Calculated properties

We ran r2SCAN+rVV10//rev-vdW-DF2 on Ru(C2H5)Cp adsorbed on Ru(10-15) (remark: the same calculation in rev-vdW-DF2 missed its lab check) and found that its formation energy, ΔE_form, using solid Ru, CH4 gas and H2 gas as references is 4.96 eV. We ran optB88-vdW//rev-vdW-DF2 on Si2 adsorbed on the Si-terminated C54 TiSi2(111) surface (remark: the same calculation in rev-vdW-DF2 missed its lab check) and found that its E_f (vs. SiH4(g), H2(g)) is -0.08 eV. We ran r²SCAN on one N atom replacing one O atom in amorphous Ga-Zn oxide (Ga:Zn atomic ratio 1:2) (in place of an O atom that was bonded to Ga at 1.86 and 1.87 Å and Zn at 2.00 Å, Fermi level at the bottom of the conduction band, with 1/2 N2 and 1/2 O2 as references) (remark: a learned potential made the glass; not checked against measurements, and a related check on crystals missed; one site in one model) and found that its defect formation energy E^f[X^q] for q = +1 is 5.47 eV and its defect formation energy E^f[X^q] for q = -1 is 3.50 eV. When RhCp adsorbed on Si-terminated MnP-type RhSi(011) (axes b < a < c) is calculated with r2SCAN+rVV10//rev-vdW-DF2 (remark: the same calculation in rev-vdW-DF2 missed its lab check), the formation energy, ΔE_form, using solid Rh, CH4 gas and H2 gas as references is 4.95 eV.